Simulation summary

| Crystal | Space group | Functional | Remark | Result |
|---|---|---|---|---|
| GaHf4N2 | P6_3/mmc | r2SCAN | the magnetic order is undecided | maximum local magnetic moment 0.07 μ_B; volume magnetization μ0M 0.06 T; spin polarization ratio at the Fermi energy (absolute value) 12 % |
| NiYGe2 | Cmcm | r2SCAN | - | electrical resistivity due to phonon scattering at 300 K in the direction of highest conductivity (r²SCAN plus any spin-orbit coupling correction) 21.64 μΩ-cm |
| BiMnO5As | P-1 | r2SCAN+U | - | formation enthalpy -1.7 eV per atom |
| Sn5Te6 | R-3m | Boltzmann equation in the hybrid HSE06+D3 | relaxed again to a volume 9% smaller than its try's | proportion of lattice thermal conductivity due to interband phonon tunnelling at 300 K (Boltzmann transport, HSE06) 9.56 %; mean frequency-normalised phonon linewidth at 300 K from HSE06 Boltzmann transport 1.54 % |
| Zn2La4O | Fd-3m | r2SCAN | - | mean atomic volume 25 Å³/atom |
| Ga4ZrC4 | P-3m1 | r2SCAN | - | bulk modulus B0 163 GPa |
| Hf6C5 | C2/m | r2SCAN | - | r2SCAN square-wire resistivity ρ (w = 8 nm, T = 300 K) 29.6 μΩ-cm |
| Ga3La4Ge | Pmm2 | r2SCAN | the magnetic order is undecided | magnetization M 0.2 μ_B/atom |